Task: estimate the RPBE//rev-vdW-DF2 result for the reaction Ru(EtCp)(dmpd)* → Ru(EtCp)* + dmpd* on Ru(10-11) (dmpd: 2,4-dimethylpentadienyl) (remark: this method puts whole depositions too far uphill).
Answer: reaction energy (each species adsorbed separately) -3.06 eV

Task: estimate the RPBE//rev-vdW-DF2 result for the dissociation of adsorbed Cp into adsorbed cyclo[CCHCHCHCH] and an adsorbed H atom on Mo(321) (remark: not checked against measurements).
Answer: reaction energy (each species adsorbed separately) -0.28 eV

Task: estimate the optB88-vdW//rev-vdW-DF2 result for the elementary step hfac* + H2O* → H(hfac)* + OH* over Rh(211) (Hhfac: hexafluoroacetylacetone (enol), hfac: hexafluoroacetylacetonate) (remark: not checked against measurements).
Answer: reaction energy (each species adsorbed separately) -0.37 eV

Q: What does optB88-vdW//rev-vdW-DF2 give for the reaction SiHCH3* → CH3* + SiH* on Ni/Si-terminated NiSi(111) (remark: not checked against measurements)?
A: The reaction energy (each species adsorbed separately) is -0.79 eV.

Q: What does r2SCAN+rVV10 give for the reaction SiMe3(NHSiMe3) → C6H18NSi2* + H* (by C-H scission; SiMe3(NHSiMe3) = hexamethyldisilazane) on clean Cu(111) surface (supercell area of 0.88 nm²) (remark: not checked against measurements)?
A: The reaction energy (from the separated reactants to the adsorbed products) is -0.51 eV.

Q: What does HSE06-D3(BJ)//r2SCAN+rVV10 give for the reaction butanal → C4H7O* + H* (by C-H scission) on Cu2O(100) with 5.6×10¹⁴ cm⁻² bridging OH (copper native oxide model) (supercell area of 1.43 nm²) (remark: not checked against measurements)?
A: The reaction energy (from the separated reactants to the adsorbed products, with the surface annealed) is -0.17 eV.

Q: What does optB88-vdW//rev-vdW-DF2 give for the bond scission of adsorbed CH3N(CH)CH2CN(CH3)CH3 that gives CH3N(C)CH2CN(CH3)CH3* and H* on nickel (111) (remark: not checked against measurements)?
A: The reaction energy (each species adsorbed separately) is -0.46 eV.

Q: What does optB88-vdW//rev-vdW-DF2 give for the elementary step SiCl3N(C(CH3)(NCH3))(CH3)* → SiCl3* + Me-amd* on CoSi(100) with mixed Co/Si termination (Me-amd: N,N'-dimethylacetamidinate) (remark: not checked against measurements; a lower, chelated state may have been missed)?
A: The reaction energy (each species adsorbed separately) is -1.59 eV.

Q: What does r2SCAN+rVV10 give for the reaction SiH2* → SiH* + H* (decomposition of an adsorbed fragment; the group's H moves to a surface Si atom that is two bonds from its site) bridging the two atoms of one dimer (Si and Si) on Si(001)-2×1 surface with a single subsurface C atom beneath the reactive site, otherwise clean (surface supercell of 2.36 nm²) (remark: not checked against measurements)?
A: The reaction energy is -0.51 eV.

Q: What does optB88-vdW//rev-vdW-DF2 give for Al(C2H5)2(CH3)(a) → Al(C2H5)2(a) + CH3(a) at the Al-terminated Al3Ta(110) surface (remark: this method puts whole depositions too far uphill)?
A: The reaction energy (each species adsorbed separately) is 0.13 eV.

Q: What does r2SCAN+rVV10//rev-vdW-DF2 give for the reaction SiHF2* → SiF2* + H* on Si/Ti-terminated C54-TiSi2(131) (axes a < b < c) (remark: not checked against measurements)?
A: The reaction energy (each species adsorbed separately) is 0.18 eV.

Task: estimate the optB88-vdW//rev-vdW-DF2 result for the reaction Ru(CH3NC(CH3)NCH2)* → Ru* + CH3NC(CH3)NCH2* on Ru/Si-terminated CsCl-type RuSi(110) (remark: this method puts whole depositions too far uphill).
Answer: reaction energy (each species adsorbed separately) 0.51 eV